Calculated properties

Formula & Symmetry & Functional & Long-wavelength index of refraction & High-frequency relative permittivity & Optical constant n at 589 nm & Long-wavelength birefringence & Birefringence at a wavelength of 589 nm & Abbe coefficient \\
\hline
triclinic SrCr2(P2O7)2 & P-1 & r²SCAN+U shifted to the HSE06 gap & 1.70 & 2.89 & 1.72 & 0.024 & 0.028 & 54 \\